Crystal & Symmetry & Case & Functional & e²qQ/h (⁹¹Zr) [MHz] & N↑ − N↓ in the atom's Voronoi cell [electrons] \\
\hline
monoclinic zirconium oxide & P2₁/c, #14 & N_O-N_O, charge +1, spin 1/2, on the O site with 3 Zr at a mean 2.09 Å and the O site with 3 Zr at a mean 2.09 Å, about C1 symmetry, nucleus: Zr with 6 O at 2.04 to 2.30 Å and 1 N at 2.22 Å, 3.07 Å from the atom with the most spin & r2SCAN on HSE06 geometries & -25.7 & 0.045 \\